Computed values

Ti8ZnSb2 (space group C2/m)
functional: r2SCAN+rVV10
mean atomic volume: 17.4 Å^3/atom